Calculated properties

At the DFT (r2SCAN) level, Zr at the (10-11)[1-210] symmetric tilt grain boundary in hcp Ru (most stable site, one solute atom per 0.66 nm²) shows a nearest Ru neighbour distance from the Zr solute of 2.67 Å, a Bader partial charge of the Zr impurity atom of 1.60 e and a zirconium solute atomic volume from Voronoi analysis of 15.1 Å^3.